{"compound": "EuNi2P2", "space_group": "I4/mmm", "method": "DFT-PBE", "shear modulus [GPa]": 74, "Young's modulus [GPa]": 182}
{"compound": "BeP2O6", "space_group": "P61", "method": "r²SCAN+rVV10", "magnetic moment [μB/atom]": 0.00}
{"compound": "NdAuGe", "space_group": "P63mc", "method": "DFT-PBE", "remark": "4f moments left out", "magnetic moment [μB/atom]": 0.00}
{"compound": "Ba2ZnO3", "space_group": "Cmcm", "method": "hybrid DFT (HSE06)", "computed least direct gap [eV]": 4.47}
{"compound": "2H-PbI2", "expt.": "formation enthalpy = -175.5 kJ/mol (trigonal, 298 K)", "method": "r²SCAN+rVV10", "formation energy [eV/atom]": -0.73}
{"compound": "NbMnB", "space_group": "P-62m", "method": "DFT (r2SCAN)", "volume [Å³/atom]": 11.0}
{"compound": "NaLu2HF6", "space_group": "P3", "system": "compare: mixture", "method": "BEEF-vdW", "formation energy in BEEF-vdW [eV per atom]": -3.393, "spread of the formation energy over BEEF-vdW's ensemble [eV per atom]": 0.235, "spread of the energy above the mixture of its competing phases [meV per atom]": 31, "share of the ensemble in which it lies below the mixture of its competing phases [%]": 12}
{"compound": "CsPF6", "space_group": "R-3", "method": "r²SCAN+rVV10", "volume [Å³/atom]": 15.2}
{"compound": "NaLa(CO3)2", "space_group": "Pmc21", "method": "PBE0", "computed least direct gap [eV]": 6.53, "density [g/cm³]": 3.59, "energy above competing phases [meV/atom]": 25}
{"compound": "Mg2HfTiO6", "space_group": "R3", "method": "DFT (r2SCAN)", "density [g/cm³]": 5.69, "energy above competing phases [meV/atom]": 33, "cohesive energy [eV/atom]": 6.47}
{"compound": "BaHgCrF4", "space_group": "Cccm", "method": "r²SCAN+U", "computed least direct gap [eV]": 1.87}
{"compound": "Li2Hg4O3", "space_group": "Fmm2", "method": "DFT (r2SCAN)", "volume [Å³/atom]": 17.6}
{"compound": "Mo2SiS6", "space_group": "Aem2", "method": "hybrid DFT (HSE06)", "computed least direct gap [eV]": 2.16}
{"compound": "tetragonal AgI", "space_group": "P4/nmm", "expt.": "AgI (iodyrite, P63mc): density = 5.68 g/cm³; AgI (phase not stated): cohesive energy = 108.3 kcal/mol (experimental atomization energy per formula unit)", "method": "r²SCAN+rVV10", "density [g/cm³]": 6.27, "energy above competing phases [meV/atom]": -94, "cohesive energy [eV/atom]": 2.58}
{"compound": "Tm3Lu3AuBi2", "space_group": "P-62m", "method": "DFT (r2SCAN)", "remark": "4f moments left out", "size of the spin polarisation at Fermi level [%]": 20, "lead of parallel spins over the best other order [meV per magnetic atom]": 12}
{"compound": "anatase-type TaON", "method": "DFT (r2SCAN)", "formation energy [eV/atom]": -2.11}